Calculated properties

Crystal; Space group; Method; Result; experiment
CuMn4O8; C2/m; r2SCAN+U; "energy above the convex hull 53 meV/atom; density 4.51 g/cm3"; -
C12H16CuN4O4; P21/c; r2SCAN+rVV10; "energy above the convex hull 186 meV/atom; atomisation energy per atom 4.74 eV per atom; density 1.68 g/cm3"; -
CuNiMnTe3; P21/m; r2SCAN+rVV10; "(ρλ)_max (worst transport axis) 73.8 ×10⁻¹⁶ Ω m²; spin polarisation of the current 30 %"; -
SrLaCu4; Pmmm; r²SCAN; "bandwidth of hyperbolic dispersion 0.00 eV; average interband ε₂ between 800 and 2500 nm 33"; -
wurtz-kesterite copper zinc silicon sulfide; -; r²SCAN; "bulk-to-shear modulus ratio 2.23; longitudinal sound velocity 5.84 km s⁻¹; shear wave velocity 3.09 km s⁻¹; Debye sound velocity vD 3.46 km s⁻¹; θ_Debye 393 K; κ_min 0.98 W/(m K)"; -
NaTl3Th2Se6; C2/m; r2SCAN+rVV10; "zz component of the Na electric-field-gradient tensor in its principal axis system 0.57 ×10²¹ V/m²; (Vxx − Vyy)/Vzz at the Na site 0.01; abs(CQ) for Na 1.44 MHz; position of the highest-frequency peak in the sodium NQR spectrum 0.722 MHz; zz component of the Th electric-field-gradient tensor in its principal axis system 10.7 ×10²¹ V/m²; (Vxx − Vyy)/Vzz at the Th site 0.41"; -
calcium tellurite; P21; r²SCAN; E(VB) − E(VB−1) 0.19 eV; -
Sr2FeReO6; C2/m; r²SCAN; "Curie temperature (Tc) 447 K; mean-field ordering temperature 559 K; asymptotic Curie temperature 559 K; spin-wave bandwidth 131 meV"; Sr2FeReO6 (double perovskite, I4/m): Curie temperature = 401 K
MgGaF5; P212121; r²SCAN; heat of formation -3.27 eV per atom; -
Au4Zn4Sn; I4/m; r²SCAN; "lightness (L*) 92; a* (CIELAB colour) 0.00; b* (CIELAB color) 2; C* value in CIELAB color space 2"; -
Li4Cr2Si3O10; C2/c; r2SCAN+U; volume 10.9 Å³/atom; -
Ag3RhF6; C2/m; r²SCAN; "elastic modulus c11 82.6 GPa; elastic modulus c12 52.6 GPa; elastic modulus c13 83.2 GPa; elastic modulus c22 67.2 GPa; elastic modulus c23 56.4 GPa; elastic modulus c33 140 GPa"; -
Ga2SeS2; Cc; r²SCAN; "energy above the convex hull 2 meV/atom; atomisation energy per atom 3.60 eV per atom; density 4.03 g/cm3"; -
Cu2SnF8; C2/m; r²SCAN; heat of formation -2.18 eV per atom; -
Ti6C4Bi; Cmcm; r²SCAN; "interband ε2 at 0.5 eV 60; interband ε2 at 0.75 eV 38; interband ε2 at 1 eV 26; interband ε2 at 1.25 eV 21; interband ε2 at 1.5 eV 19; interband ε2 at 2 eV 17"; -
RbTlHgBr4; P21/m; r2SCAN+rVV10 shifted to the HSE06 gap; "index of refraction for b-polarized light (589 nm) 1.99; refractive index at 589 nm in a direction 31° from the a axis 2.08; principal refractive index at 589 nm (axis inclined 12° to c) 2.14"; -
TlCaBiCl6; P-31c; r2SCAN+rVV10; "average Bader volume of Tl 32.9 Å3; average Bader volume of Ca 13.2 Å3; average Bader volume of Bi 20.4 Å3; average Bader volume of Cl 35.4 Å3"; -
K2NpBr2Cl4; C2/m; r2SCAN+rVV10; "conduction-band density-of-states effective mass 7.6 m_0; effective density of states at the conduction band edge at 300 K 5.3e+20 cm^-3; energy of the next same-spin conduction band above the lowest conduction band 0.01 eV; separation between Ec↑ and Ec↓ 0.54 eV; hole eff. mass 16 m_0; density of states effective mass of holes 11 m_0"; -
Na4Pa3NpN8; R-3m; r²SCAN; Np atomic magnetic moment μ(Np) 1.93 μB; -
YMnF5; C2/c; r2SCAN+U; "average Bader charge of Y 2.41 e; average Bader charge of Mn 1.67 e; average Bader charge of F -0.82 e"; -
RhCu5; Cmmm; r²SCAN; volume 11.9 Å³/atom; -
BaPb2P2; R-3m; r2SCAN+rVV10 shifted to the HSE06 gap; "computed E_onset − Eg 0.46 eV; optical absorption edge at 10 μm⁻¹ (direct transitions only) 1.68 eV; direct-transition absorption coefficient α(589 nm) 15 per μm; theoretical maximum power conversion efficiency of a 0.5 μm thick solar cell from direct absorption 7.8 %"; -
Cu2HfTeS2; C2/m; r²SCAN; "VBM-referenced center of mass of the occupied Te 5p partial DOS -3.76 eV; 3p-projected electron count per S site in the occupied bands 4.7; VBM-referenced center of mass of the occupied S 3p partial DOS -4.32 eV"; -
Ta2WCu; P4/mmm; r²SCAN; "interband ε2 at 0.5 eV 47; interband ε2 at 0.75 eV 31; interband ε2 at 1 eV 29; interband ε2 at 1.25 eV 32; interband ε2 at 1.5 eV 32; interband ε2 at 2 eV 25"; -